Simulation summary

| Crystal | Symmetry | Functional | Remark | E_mix (ref. TaSnSe4 and TaHfSe4, both P2/m) [meV per atom] |
|---|---|---|---|---|
| Ta2HfSnSe8 | C2/m | MS1 | doubtful: it includes the strain energy of another functional's geometry | 14.26 |